With ωB97X-D3(BJ), we obtain for the gas-phase reaction between VCl4 and SiH2 yielding the insertion product V(SiH2Cl)Cl3 a product V-Cl distance for the bond that was broken of 3.64 Å, a Mayer bond index for the cleaved V-Cl bond in the product of 0.04, a length of the new vanadium–silicon bond in the reaction product of 2.42 Å, a BO_Mayer(V–Si) of the new bond in the product of 0.91, a length of the new silicon–chlorine bond in the reaction product of 2.05 Å and a BO_Mayer(Si–Cl) of the new bond in the product of 1.14.
Calculations on the gas-phase ligand exchange VOCl3 + Zn(C2H5)2 → VO(C2H5)Cl2 + Zn(C2H5)Cl with ωB97X-D3(BJ) yield a R_V–Cl (reacting bond in reactant 1) of 2.12 Å, a Mayer bond order of the first reactant's reacting vanadium–chlorine bond of 1.12, a Hirshfeld charge of V in the first reactant of 0.45 e, a Zn–C interatomic distance for the bond undergoing reaction in the second reactant of 1.96 Å, a Mayer bond order of the reacting Zn-C bond in the second reactant of 0.97 and a Zn Hirshfeld charge (reactant 2) of 0.48 e.